Calculated properties

Na2CaV4O12 (space group P4/nbm) was studied in r2SCAN+U, where its bulk modulus K equals 49 GPa.

Sc3CO2 (space group Immm) was studied in r2SCAN+rVV10, where its bulk modulus K equals 186 GPa.

Within r2SCAN meta-GGA, LiBiS2 (space group R-3m) is found to have a bulk modulus K of 46 GPa.

Within r2SCAN+rVV10, AgBi7Sb24Se48 (space group Cm) is found to have a bulk modulus K of 27 GPa.

Within r2SCAN+rVV10, BiTiNbO6 (space group P1) is found to have a bulk modulus K of 122 GPa.

Within r2SCAN+rVV10, K2Ca2(CO3)3 (space group R3) is found to have a bulk modulus K of 53 GPa.

Ni13Ga9 (space group C2/m) was studied in r2SCAN meta-GGA, where its bulk modulus K equals 175 GPa.

Ti2ReZn (space group Fm-3m) was studied in r2SCAN meta-GGA, where its bulk modulus K equals 180 GPa.

Within r2SCAN meta-GGA, YHf3N4 (space group Pm-3m) is found to have a bulk modulus K of 252 GPa.

TaW3BeB3 (space group Pmm2) was studied in r2SCAN meta-GGA, where its bulk modulus K equals 321 GPa.

Ca5Ge3O (space group I4/mcm) was studied in r2SCAN meta-GGA, where its bulk modulus K equals 42 GPa.

BaAgTeF (space group P4/nmm) was studied in r2SCAN+rVV10, where its bulk modulus K equals 49 GPa.

SrMg9Ag3 (space group C2/m) was studied in r2SCAN meta-GGA, where its bulk modulus K equals 46 GPa.

YZr2N2 (space group Immm) was studied in r2SCAN meta-GGA, where its bulk modulus K equals 152 GPa.

Within r2SCAN meta-GGA, Sc2ZrAg (space group Fm-3m) is found to have a bulk modulus K of 73 GPa.

PtSbS (space group P213) was studied in r2SCAN+rVV10, where its bulk modulus K equals 116 GPa.

Within r2SCAN meta-GGA, K2ZnGeH(SH)S3 (space group P-1) is found to have a bulk modulus K of 22 GPa.

LaIr (space group Cmcm) was studied in r2SCAN meta-GGA, where its bulk modulus K equals 94 GPa.

Within DFT (PBEsol), Hf2AsTe2 (space group R-3m) is found to have a bulk modulus K of 41 GPa.

Sr3PbI8 (space group P-1) was studied in r2SCAN meta-GGA, where its bulk modulus K equals 19 GPa.

KMgBi (space group P4/nmm) was studied in r2SCAN meta-GGA, where its bulk modulus K equals 22 GPa.

Within r2SCAN meta-GGA, LaFeIrSi2 (space group I-4m2) is found to have a bulk modulus K of 119 GPa.

Zr7WMo8O32 (space group I-42m) was studied in r2SCAN+U, where its bulk modulus K equals 273 GPa.

Fe3Al2Ge (space group P63/mmc) was studied in r2SCAN+rVV10, where its bulk modulus K equals 147 GPa.